Computed values

| Compound | Symmetry | Case | Method | Remark | Result |
|---|---|---|---|---|---|
| Pb2GeS3 | P-3m1 | - | DFT-PBE | doubtful: the gap is so narrow that the bands may be inverted | hole mass (harmonic mean over directions) 0.106 m_e |
| orthorhombic Ba4La2Fe6O13 | Fmmm, orthorhombic | - | PBE+U | - | formation energy -2.44 eV per atom |
| rhombohedral BaB2ZrO6 | R-3, rhombohedral | - | optB88-vdW | - | hole mass (harmonic mean over directions) 3.008 m_e |
| SeS2 | C2 | -2% biaxial strain in the (010) plane | DFT (LDA) | - | energy relative to the unstrained cell 4.776 meV/atom; mean in-plane stress, positive in tension -1.685 GPa |